DFT results

InBrI2 (space group Cm) | RPA@r2SCAN | formation energy -0.83 eV/atom
perovskite potassium tantalum oxide, ε_[001] = -2.4%, uniaxial | GGA-PBEsol | energy relative to the unstrained cell 10.70 meV/atom | uniaxial stress, positive in tension -11.69 GPa
Sn₄Se₃Te (space group R3̄m, rhombohedral), ε_biax = +0.75% in the (0001) plane | PET-OMat-S (machine-learned potential) | lowest optical phonon at the zone centre (negative if imaginary) -42.69 cm⁻¹
GaTi (space group Cmcm, orthorhombic) | GGA-PBEsol | formation energy -0.49 eV/atom
IrZrLiSi (space group F4̄3m, cubic) | GGA-PBEsol | elastic constant C44 102.4 GPa | Poisson's ratio (Hill average) 0.299 | longitudinal speed of sound in a polycrystal 5.520 km/s | transverse speed of sound in a polycrystal 2.954 km/s | elastic Debye temperature 402.7 K
AuSrBaSb (space group F4̄3m, cubic) | r2SCAN meta-GGA | lowest optical phonon at the zone centre (negative if imaginary) 42.24 cm⁻¹
InKCl₃ (space group R3, rhombohedral), ε_biax = -1% in the (0001) plane | GGA-PBEsol | static dielectric constant 9.7
SrAlGaGe2 (space group I-4m2) | PET-MAD-S 1.6 (machine-learned potential) (remark: doubtful: it relaxed to a cell whose proportions differ from the given one's by over 8%; without LO-TO splitting) | highest zone-center phonon frequency 280 cm-1
Cd₂Si₂PSbAs₂ (space group C2, monoclinic), ε_[010] = +2%, uniaxial | r2SCAN meta-GGA | lowest optical phonon at the zone centre (negative if imaginary) 50.23 cm⁻¹
Cu₂AgIr (space group P4/mmm, tetragonal), at a pressure of 2.5 GPa | r2SCAN+SOC | density of states within about 0.2 eV of the Fermi level 0.753 states/eV per atom | mean Fermi velocity 3.688 10⁵ m/s
Cu₅Co (space group C2/m, monoclinic) | GGA-PBEsol | density of states within about 0.4 eV of the Fermi level 0.749 states/eV per atom | spin polarisation near the Fermi level -53.88 % | highest zone-centre vibration of the computed cell 275.6 cm⁻¹ | largest spin moment on one atom 1.361 μB
CoRuAg (space group I4mm) | r2SCAN meta-GGA | lowest optical phonon at the zone centre (negative if imaginary) 109.9 cm⁻¹
HfZr2SnO8 (space group P-42m) | GGA-PBEsol | theoretical smallest direct gap 3.922 eV
TaHf₂C₂N (space group I4mm, tetragonal) | PET-OMAD-S (machine-learned potential) | elastic constant C44 125.4 GPa | Poisson's ratio (Hill average) 0.239 | longitudinal speed of sound in a polycrystal 5.889 km/s | transverse speed of sound in a polycrystal 3.448 km/s | elastic Debye temperature 504.3 K
Al₄CoRu₂ (space group R3̄m, rhombohedral) | HSE06 hybrid DFT | theoretical band gap 0.00 eV
BaLuB2O6 (space group R-3) | SevenNet-0 (machine-learned potential) | volume 14.3 Å³/atom
Te₂P₂S (space group R3̄m, rhombohedral) | HSE06+D3 | volume 22.6 Å³/atom
Sn₂GaAlZn₄Ba₂ (space group Amm2, orthorhombic) | PET-OMat-S (machine-learned potential) | shear modulus (Hill average) 22.44 GPa | Young's modulus (Hill average) 57.45 GPa | highest zone-centre vibration of the computed cell 237.0 cm⁻¹ | energy of mixing from BaZn2AlSn and BaZn2GaSn in the I4mm structure 0.331 meV/atom | Poisson's ratio (Hill average) 0.280 | longitudinal speed of sound in a polycrystal 3.546 km/s
GaGe₂SbSe₅ (space group P3m1, trigonal) | rVV10 | formation energy -0.28 eV/atom
Ag₄CoFePd₆ (space group I4/mmm, tetragonal) | r2SCAN+rVV10 (remark: not the ground state) | volume 15.0 Å³/atom
MgMnCo2 (space group P4/mmm) | HSE06 hybrid DFT (remark: doubtful: it relaxed to a cell whose proportions differ from the given one's by over 8%) | density of states within about 0.2 eV of the Fermi level 0.405 states/eV per atom | spin polarisation near the Fermi level -28.77 % | shear modulus (Hill average) 48.35 GPa | Young's modulus (Hill average) 116.8 GPa | elastic constant C11 102.0 GPa | elastic constant C12 55.82 GPa
Ca2MnTeO6 (space group Fm-3m) | HSE06 hybrid DFT (remark: not the ground state) | lowest optical phonon at the zone centre (negative if imaginary) -227.3 cm⁻¹
Ga₂SbAs (space group P3m1, trigonal), (3+3) SL | r2SCAN meta-GGA | density 5.413 g/cm³ | mean distance to the nearest neighbour 2.522 Å | lattice constant a 4.178 Å | lattice constant c 20.46 Å | mean distance from As to its 4 nearest neighbours 2.511 Å | mean distance from Sb to its 4 nearest neighbours 2.609 Å
Al₃Cd₂Sr (space group P6/mmm, hexagonal) | optB88-vdW | formation energy -0.14 eV/atom
SnHgAsSb (space group R3m, rhombohedral) | PET-OMat-S (machine-learned potential) | shear modulus (Hill average) 12.89 GPa | Young's modulus (Hill average) 34.56 GPa | elastic constant C11 70.66 GPa | elastic constant C12 34.25 GPa | elastic constant C13 17.37 GPa | elastic constant C33 54.09 GPa
InHgSe (space group P6̄m2, hexagonal), with the lattice vectors of HgAlSe | TPSS | density of states within about 0.2 eV of the Fermi level 0.163 states/eV per atom
TiHfN₂O (space group I4mm, tetragonal), ε_biax = -0.8% in the (110) plane | BLYP+U | volume 16.3 Å³/atom
LiMgLaPd2 (space group I-4m2), -0.8% uniaxial strain along [100] | r2SCAN+SOC | volume 20.4 Å³/atom
NiCu₂Ir₂ (space group C2/m, monoclinic) | HSE06 hybrid DFT | formation energy 0.07 eV/atom
Cd₂BaCs₂Se₄ (space group C2/m, monoclinic), ε_[100] = +2.4%, uniaxial | GGA-PBEsol | theoretical band gap 1.44 eV
WAl₂Ba₃O₉ (space group P3̄m1, trigonal) | r2SCAN meta-GGA (remark: doubtful) | hole mass (harmonic mean over directions) 1.336 m_e
InRbCsBr₅ (space group Pmmm, orthorhombic) | optB88-vdW (remark: doubtful: the cell and its end members may not have kept one structure) | energy of mixing from Cs2InBr5 and Rb2InBr5 in the P4/mmm structure 0.325 meV/atom